Computed values

r²SCAN predicts that IrNbP (#189) (remark: metallic, and in good metals electrons carry most of the heat) has an electronic thermal conductivity by Wiedemann Franz at 300 K of 3.6 W/(m K), a bulk over shear modulus of 2.47, a longitudinal sound speed of 5.69 km/s, a transverse sound speed of 2.92 km/s, a mean sound speed of 3.27 km/s, a Debye temperature of 399 K and a minimum lattice thermal conductivity of 1.1 W/(m K).